Calculated properties

r2SCAN predicts that monoclinic WTi$_4$C$_5$ (space group C2/m, #12) has a formation energy per atom of -0.8 eV atom⁻¹.

r2SCAN predicts that Ca2InTaO6 (space group R3) has a formation energy per atom of -3.0 eV atom⁻¹.

r2SCAN gives monoclinic GaBa$_2$GeN (space group P2$_1$/m, #11) a formation energy per atom of -0.8 eV atom⁻¹.

r2SCAN predicts that hexagonal ZrO (space group P-62m) has a formation energy per atom of -2.9 eV atom⁻¹.

r2SCAN+rVV10 predicts that beta-NaFeO2-type MgSiN$_2$ has a formation energy per atom of -1.4 eV atom⁻¹.

r2SCAN+rVV10 gives orthorhombic ZnHf$_3$N (space group Cmcm, #63) a formation energy per atom of -1.0 eV atom⁻¹.

r2SCAN gives tetragonal Ir$_3$Ni (space group I4/mmm, #139) a formation energy per atom of 0.0 eV atom⁻¹.

r2SCAN gives MnC6H2O4N2·2H2O (space group No. 2) a formation energy per atom of -0.7 eV atom⁻¹.

r2SCAN predicts that cubic Pt$_7$Mn (space group Fm$\bar{3}$m, #225) has a formation energy per atom of -0.3 eV atom⁻¹.

r2SCAN gives hexagonal TbCsS$_2$ (space group P6$_3$/mmc, #194) a formation energy per atom of -2.1 eV atom⁻¹.

r2SCAN+D4 gives orthorhombic Ge$_4$Se$_9$ (space group Pca2$_1$, #29) a formation energy per atom of -0.3 eV atom⁻¹.

r2SCAN gives D019 InTi$_3$ a formation energy per atom of -0.2 eV atom⁻¹.

r2SCAN+rVV10 gives tetragonal MgCu$_2$SiS$_4$ (space group I$\bar{4}$2m, #121) a formation energy per atom of -0.9 eV atom⁻¹.

r2SCAN gives orthorhombic BaLi$_2$I$_4$ (space group Cccm, #66) a formation energy per atom of -1.7 eV atom⁻¹.

r2SCAN+rVV10 predicts that Cu2GaBSe4 (space group I-4) has a formation energy per atom of -0.4 eV atom⁻¹.

r2SCAN+rVV10 gives cubic ordered In$_{0.875}$Al$_{0.125}$As (space group F$\bar{4}$3m, #216) a formation energy per atom of -0.4 eV atom⁻¹.